DFT results

formula; symmetry; theory; result
Y3InN4; I4/mmm; r²SCAN; "D_calc 6.39 g/cm^3; E_compound − E_competing phases 65 meV per atom; atomisation energy per atom 5.67 eV/atom"
Zr7N8; Fm-3m; r²SCAN; ΔEf -1.87 eV/atom